DFT results

a-SiO2-coated a-InGaZnO4 (model structure 2), O atom (bonded to 1 Ga at 1.96 Å, 2 Zn at 1.98 to 2.12 Å and 1 In at 2.09 Å; 2.9 Å from the defect's centre; 2.8 Å into the amorphous InGaZnO4 from the interface) at an O vacancy with added 2 F (charge 0; 2.0 Å into the amorphous InGaZnO4 from the interface) in a stack by r2SCAN ΔSCF on HSE06 geometries (remark: atoms' shifts narrowly missed their lab check; one small model of the interface) => oxygen 1s binding energy minus its average over the interior of the amorphous InGaZnO4 lacking the defect -0.40 eV
a Si dangling bond (backed by three O) near the interface of SiO2 on Si0.5Ge0.5(001) strained to Si, 3.6 Å into the amorphous SiO2 from interface 2, total charge 0, reaction: Si• + H2 → Si-H + H by r2SCAN+rVV10 + transition-state theory with a kT/h prefactor (remark: one path at one site in one model; the same calculation in HSE06 missed its lab check) => common logarithm of the forward rate coefficient in s⁻¹, with zero-point correction, at 125 °C 8.5, common logarithm of the forward rate coefficient in s⁻¹, with zero-point correction, at 400 °C 10.5